First-principles data

crystal	space group	case	lab value	functional	remark	result
Pd5Zn2Si	Pbam	(100) surface, 13.4 Å film	-	r2SCAN+D3(BJ)	-	N(E) within ~0.2 eV of EF 0.301 states/eV per atom
MoAl4	Cm	Sn substituting for Al (site 6 of 7), 1 in 24	-	DFT-PBEsol	-	N(E) within ~0.4 eV of EF 0.313 states/eV per atom
orthorhombic ordered YAs0.75Sb0.25	Cmmm	point defect S_As (site 1 of 2), 1 of 12 replaced	-	DFT-PBEsol	-	N(E) within ~0.4 eV of EF 0.156 states/eV per atom
tetragonal CaCo2Si2	I4/mmm	(100) face, 9.6 Å thick film	-	DFT-PBEsol	-	work function Φ 4.17 eV
MnP-type IrSi	Pnma	(110) surface, 5.6 Å film	-	r2SCAN+D3(BJ)	doubtful: it includes the strain energy of another functional's geometry	E_surf 2.68 J/m2
tetragonal Ta5Rh4Pt	P4/mmm	(101) face, 5.6 Å thick film	-	DFT-PBEsol	-	work function Φ 4.35 eV
SnGe4SSe4	R3m	(11-20) surface, 3.9 Å film	-	DFT-HSE06	-	E_vac − E_VBM 5.23 eV
SnZnHg2S4	P-42m	-	-	N12	doubtful: the cell and its end members may not have kept one structure	SnHg3S4–SnZn3S4 mixing energy (P-43m endmembers as reference) -2.930 meV/atom
NaBH3	P-1	neutral H vacancy (site 3 of 3), 60-atom cell, from the pure elements	-	r2SCAN+D3(BJ)-ATM	doubtful: it includes the strain energy of another functional's geometry	defect formation energy 1.82 eV
Zn2Sn2P3Sb	C2	-	-	TASK	-	calculated maximum gap around the Fermi energy 1.163 eV; calculated highest occupied to lowest unoccupied eigenvalue gap 1.163 eV
tetragonal Pd7InGe2	I4/mmm	-	-	DFT-PBEsol	-	E_f -0.51 eV/atom
Ga3BP4	Amm2	neutral P interstitial, 32-atom cell	-	DD-PBE0	-	calculated maximum gap around the Fermi energy 0.311 eV; calculated highest occupied to lowest unoccupied eigenvalue gap 0.000 eV
SiN2	Pa-3	-	-	DFT-HSE06	-	calculated maximum gap around the Fermi energy 6.910 eV; calculated highest occupied to lowest unoccupied eigenvalue gap 6.910 eV
rhombohedral Ta3Mo2	R-3m	point defect Zr_Ta (next to 7 Mo and 7 Ta), 1 of 21 replaced	-	BEEF-vdW	doubtful: it includes the strain energy of another functional's geometry	substitutional energy 0.55 eV
trigonal Cs2PdTeO6	P-3m1	-	-	SevenNet-0 (machine-learned potential)	-	polycrystalline shear modulus in the Voigt-Reuss-Hill approximation 10.21 GPa; modulus of elasticity (Hill average) 27.22 GPa; elastic modulus C11 32.47 GPa; elastic modulus C12 14.76 GPa; elastic modulus C13 11.80 GPa; elastic modulus C33 145.1 GPa
monoclinic Ta2Nb5	C2/m	neutral point defect Va_Nb (next to 5 Nb and 3 Ta), periodic cell with 28 atoms	-	r2SCAN+SOC	-	N(E) within ~0.4 eV of EF 1.222 states/eV per atom
Ag5Al2	P-1	-	-	DFT-r2SCAN	-	N(E) within ~0.4 eV of EF 0.264 states/eV per atom
Sc5Si2Te	Fmmm	neutral Si-on-Te antisite, 32-atom cell, from the pure elements	-	DFT-HSE06	doubtful: it includes the strain energy of another functional's geometry	defect formation energy 0.68 eV
tetragonal PuOs2Si2	I4/mmm	(100) face, 8.2 Å thick film	-	DFT-PBEsol	-	N(E) within ~0.2 eV of EF 2.153 states/eV per atom; spin polarization near the Fermi level 67.91 %; maximum spin magnetic moment on a single atom 4.982 Bohr magnetons
cubic LaRhSi	P213	-	-	HSE12s+SOC	-	N(E) within ~0.4 eV of EF 0.327 states/eV per atom
FeCo4	I4/m	-	Fe0.2Co0.8 (alloy): saturation moment per atom = 1.95 μB	DFT (LDA)	-	total magnetic moment per atom 1.94 μB per atom
tetragonal LiAgMoO4	I-4	(100) face, 12.6 Å thick film	-	DFT-HSE06	-	mean nearest-neighbour (NN) spacing 1.857 Å; film thickness measured between the outermost atomic centers 12.65 Å; shortest interatomic distance 1.735 Å
cubic Ca2NF	Fd-3m	-	-	N12	-	CBM effective mass 0.46 m0
ZrPd2	I4/mmm	neutral Pd-on-Zr antisite, 27-atom cell, Pd-rich	-	DFT-r2SCAN	doubtful: it includes the strain energy of another functional's geometry	defect formation energy -1.03 eV